Crystal	Functional	Remark	Result
LaTe(100) (Fm-3m)/SrCO3(101) (Pnma) interface	r2SCAN+rVV10	this method failed a lab check: work of separation	interfacial work of separation 0.426 J/m²
Cs(110) (Im-3m)/Ca2Ge(100) (Pnma) interface	r2SCAN+rVV10	this method failed a lab check: work of separation	interfacial work of separation 0.350 J/m²
Li2AgSb(110) (F-43m)/CuInSe2(110) (I-42d) interface	r2SCAN+rVV10	-	interfacial work of separation 0.724 J/m²; smallest cross-interface atomic separation 2.45 Å; interface dipole Δ -1.30 eV
TaB2(0001) (P6/mmm)/Ti2N(210) (P4_2/mnm) interface	r2SCAN+rVV10	-	interfacial work of separation 5.40 J/m²; smallest cross-interface atomic separation 2.27 Å; contact potential difference (CPD) 2.20 eV
Fd-3m Bi2Ru2O7(111) on Cmc21 K2Se3(110)	r2SCAN+rVV10	this method failed a lab check: work of separation	interfacial work of separation 0.660 J/m²
GaN(110) (F-43m)/YCrO3(001) (Pnma) interface	r2SCAN+rVV10	-	interfacial work of separation 2.62 J/m²; smallest cross-interface atomic separation 1.86 Å; interface dipole Δ 1.11 eV
CoSi(100) (P2_13)/BaCl2(100) (Pnma) interface	r2SCAN+rVV10	this method failed a lab check: work of separation	interfacial work of separation 0.668 J/m²
Si3Ge(112) (P-4m2) [diamond structure (110)]/ScNiSb(110) (F-43m) interface	r2SCAN+rVV10	-	interfacial work of separation 2.16 J/m²; smallest cross-interface atomic separation 2.27 Å
P63mc InN(10-10) on Fm-3m KH(100), fit 2	r2SCAN+rVV10	-	interfacial work of separation 1.08 J/m²; smallest cross-interface atomic separation 1.84 Å; interface dipole Δ 3.37 eV
Sb2Te3(0001) (R-3m)/MoSe2(0001) (P6_3/mmc) interface, coincidence cell 2	r2SCAN+rVV10	-	interfacial work of separation 0.275 J/m²; smallest cross-interface atomic separation 3.63 Å; interface dipole Δ -0.0360 eV
BAs(110) (F-43m)/BiScO3(010) (Cc) interface	r2SCAN+rVV10	-	interfacial work of separation 1.57 J/m²; smallest cross-interface atomic separation 1.36 Å
P-6m2 NbN(10-10) on P212121 BaSiO3(001)	r2SCAN+rVV10	this method failed a lab check: work of separation	interfacial work of separation 0.947 J/m²
Sb2S3(100) (Pnma)/ZnO(11-20) (P6_3mc) interface	r2SCAN+rVV10	-	interfacial work of separation 0.768 J/m²; smallest cross-interface atomic separation 2.08 Å; interface dipole Δ 0.374 eV
ScAlO3(100) (Pnma)/BaTiO3(010) (Amm2) interface	r2SCAN+rVV10	-	interfacial work of separation 1.65 J/m²; smallest cross-interface atomic separation 1.89 Å; interface dipole Δ 0.555 eV
Fm-3m MgS(100) on P4/nmm ThOS(001)	r2SCAN+rVV10	-	interfacial work of separation 0.299 J/m²; smallest cross-interface atomic separation 2.91 Å; interface dipole Δ 0.0446 eV
Cs2PbCl6(111) (Fm-3m)/ThSiO4(100) (I4_1/amd) interface	r2SCAN+rVV10	-	interfacial work of separation 0.583 J/m²; smallest cross-interface atomic separation 2.89 Å; interface dipole Δ -1.11 eV
Ag2GeS3(110) (Cmc2_1)/BaSnO3(100) (Pm-3m) interface	r2SCAN+rVV10	-	interfacial work of separation 0.994 J/m²; smallest cross-interface atomic separation 1.79 Å; interface dipole Δ 0.856 eV
Tl(0001) (P6_3/mmc)/Ac(111) (Fm-3m) interface	r2SCAN+rVV10	-	interfacial work of separation 1.47 J/m²; smallest cross-interface atomic separation 3.33 Å; contact potential difference (CPD) 0.548 eV
Ag(111) on ScPO4(100) (zircon structure)	r2SCAN+rVV10	this method failed a lab check: a work of adhesion's change between two substrates	interfacial work of separation 0.520 J/m²; work of adhesion W_ad (at most 2γ_metal) 0.523 J/m²; Young's contact angle 125 degrees
AuSn4(110) (Ccce)/Ru(0001) (P6_3/mmc) interface	r2SCAN+rVV10	-	interfacial work of separation 3.01 J/m²; smallest cross-interface atomic separation 2.57 Å; contact potential difference (CPD) -0.788 eV
CuAlO2(10-10) (P6_3/mmc)/BaWO4(001) (I4_1/a) interface	r2SCAN+rVV10	-	interfacial work of separation 0.538 J/m²; smallest cross-interface atomic separation 2.02 Å; interface dipole Δ 1.30 eV
MoTe2(001) (P2_1/m)/NaHoS2(0001) (R-3m) interface	r2SCAN+rVV10	this method failed a lab check: work of separation	interfacial work of separation 0.294 J/m²
In(101) (I4/mmm)/YAg(111) (Pm-3m) interface	r2SCAN+rVV10	-	interfacial work of separation 2.25 J/m²; smallest cross-interface atomic separation 3.02 Å; contact potential difference (CPD) 1.34 eV
NdB6(111) (Pm-3m)/WC(10-11) (P-6m2) interface, coincidence cell 2	r2SCAN+rVV10	-	interfacial work of separation 2.97 J/m²; smallest cross-interface atomic separation 1.67 Å; contact potential difference (CPD) -0.0491 eV